- tetragonal BaPd2Sb2 (space group I4/mmm), +3.6% strain along [100], no Poisson relaxation: HSE06 hybrid DFT density of states N(E) averaged over approximately E_F ± 0.2 eV 0.364 states/eV per atom
- tetragonal Cu4Si (space group I4/m), +1% strain applied along the [110] axis: OFR2 density of states N(E) averaged over approximately E_F ± 0.2 eV 0.258 states/eV per atom